diffusion of the Si self-interstitial along the (103)[010] symmetric tilt grain boundary in C11b WSi2 was studied in r²SCAN (remark: not checked against measurements), where its defect segregation energy, E_seg, from the WSi2 bulk to the boundary (negative for attraction) equals -1.71 eV.